Calculated properties

crystal; space group; functional; result
EuCrGeO5; Pbam, No. 55; HSE06; computed direct gap Eg^dir 1.81 eV
TlPdScCl6; P312; HSE06; computed direct gap Eg^dir 2.48 eV
RaCr2(P2O7)2; P-1, No. 2; HSE06; "computed direct gap Eg^dir 5.20 eV; computed Eg (with SOC) 5.18 eV"
Rb2KMg2H7; I4/mmm; HSE06; "computed direct gap Eg^dir 4.63 eV; computed Eg (with SOC) 4.41 eV"
AlVO3; P21/m, No. 11; HSE06; computed direct gap Eg^dir 3.57 eV
Ba2Cu3CmO6; P4/mmm, No. 123; HSE06; computed direct gap Eg^dir 2.71 eV
Ca2HgBr6; C2/m; HSE06; "computed direct gap Eg^dir 3.27 eV; computed Eg (with SOC) 2.96 eV; computed smallest direct gap including spin–orbit coupling (SOC) 3.17 eV"
C4H8Br2CdN8; P21/c; HSE06; "computed direct gap Eg^dir 4.74 eV; computed Eg (with SOC) 4.71 eV"